Calculated properties

[RPBE on r²SCAN+rVV10 geometries] Na adatom on free-standing single-layer 1H-MoS₂ under 6% biaxial tensile strain, with one S vacancy in the top face and one in the bottom face as close as possible (remark: the same calculation in r2SCAN+rVV10 missed its lab check; the highest hop lies on one face, not in the crossing): penetration transition-state energy vs. free atom = -0.59 eV, energy at the top of the pass-through path measured from the adatom state on the pristine monolayer = 1.14 eV
[HSE06+rVV10 on r²SCAN+rVV10 geometries] single Pb atom on freestanding 1T-HfSe₂ monolayer with two Se vacancies at nearest sites on opposite faces (remark: the same calculation in r2SCAN+rVV10 missed its lab check; may not be converged; the empty opening is metastable): penetration transition-state energy vs. free atom = -2.79 eV, energy at the top of the pass-through path measured from the adatom state on the pristine monolayer = -0.89 eV
[r²SCAN+rVV10] Zr single atom on a free-standing 1H-MoTe₂ monolayer with a single O-for-Te substitution in the top Te layer (remark: this method missed its lab check): penetration transition-state energy vs. free atom = -2.02 eV, ΔETS for passing through the sheet (ref. bulk Zr) = 3.93 eV, energy at the top of the pass-through path measured from the adatom state on the pristine monolayer = 0.22 eV